Computed values

Formula & Symmetry & Theory & Remark & E$_{form}$ [eV per atom] \\
\hline
MoCdN$_{2}$ & P6$_{3}$/mmc & RPA@r²SCAN & - & -0.07 \\
SnIn$_{2}$ZnN$_{4}$ & I-42m & WC & doubtful: it includes the strain energy of another functional's geometry & 0.00 \\
ZnCd$_{5}$MgTe$_{7}$ & R3m & PBEsol & - & -0.44 \\
ZnCd$_{5}$SSe$_{5}$ & R3 & PBEsol & - & -0.60 \\
Zn$_{3}$HgS$_{3}$Te & P3m1 & PBEsol+D3(BJ) & doubtful: it includes the strain energy of another functional's geometry & -0.53 \\
ZrBaAs$_{2}$O$_{8}$ & C2/m & vdW-DF2 & - & -2.40 \\
BiTaTi$_{2}$ & P4/mmm & PET-OMat-S (machine-learned potential) & - & -0.07 \\
Ni$_{3}$RuLu$_{2}$ & R-3m & r²SCAN & - & -0.43 \\
LiCaAs & I4/mmm & r²SCAN & - & -1.05 \\
RbNaO$_{2}$ & Imm2 & PBEsol & - & -1.03 \\
PdKO$_{6}$Br & P312 & LDA & - & -0.65 \\
MoTaAlC & P-6m2 & MACE-MPA-0 (machine-learned potential) & - & -0.37 \\
Be$_{2}$SnGeBi$_{2}$As$_{2}$ & C2 & PET-OMAD-S (machine-learned potential) & - & 0.08 \\
AlGaSb$_{2}$ & R3m & PBEsol & - & -0.11 \\
Rb$_{4}$OCl$_{2}$ & I4/mmm & PBEsol & - & -1.53 \\
Zr2NbAu & P4/mmm & MACE-MPA-0 (machine-learned potential) & - & -0.29 \\
AgPdTi$_{2}$ & Fm-3m & HSE06 & - & -0.21 \\
CaAgPO4 & I-4 & MACE-MPA-0 (machine-learned potential) & - & -2.30 \\
SrCaBiSbO6 & R3 & LDA & doubtful: it includes the strain energy of another functional's geometry & -2.43 \\
Rb2SeF6 & Fm-3m & LDA & - & -2.62 \\
Sn3STe2Se3 & P1 & rVV10 & - & -0.25 \\
Ba2SbAsO6 & Fm-3m & PBEsol & - & -2.03 \\
In2GaAlSb3As & P1 & LDA & doubtful: it includes the strain energy of another functional's geometry & -0.15 \\
InPt$_{6}$Ge & P4/mmm & HSE06 & - & -0.47 \\